DFT results

| Crystal | Symmetry | Theory | Result |
|---|---|---|---|
| monoclinic manganese phosphorus trisulfide | C2/m | r²SCAN+rVV10 | ρ 2.96 g/cm^3; E_compound − E_competing phases -90 meV per atom; atomization energy per atom 3.92 eV atom⁻¹ |
| trigonal CrB₃P₅ | P3m1 | DFT (r2SCAN) | ρ 3.51 g/cm^3; E_compound − E_competing phases 60 meV per atom; atomization energy per atom 4.74 eV atom⁻¹ |
| monoclinic RhTcGeAs | P2₁/m | DFT (PBEsol) | ρ 9.69 g/cm^3; DOS at E_F 0.63 per eV per atom |
| Pa2Ru3Os2B4 | Fmmm | DFT (r2SCAN) | ρ 13.10 g/cm^3; atomization energy per atom 7.12 eV atom⁻¹; DOS at E_F 0.50 per eV per atom |
| rhombohedral rubidium dititanate | R32 | DFT (r2SCAN) | ρ 2.96 g/cm^3; atomization energy per atom 5.64 eV atom⁻¹ |
| monoclinic lithium cobalt silicate | Cm | r²SCAN+U | ρ 3.35 g/cm^3; E_compound − E_competing phases 31 meV per atom |
| tetragonal cesium rubidium selenide Cs₄Rb₂Se₃ | P4₂/mnm | DFT (PBE) | ρ 2.93 g/cm^3; E_compound − E_competing phases 88 meV per atom; atomization energy per atom 2.35 eV atom⁻¹ |
| Rb2V3O8 | P4bm | r²SCAN+U | ρ 3.38 g/cm^3; E_compound − E_competing phases -26 meV per atom |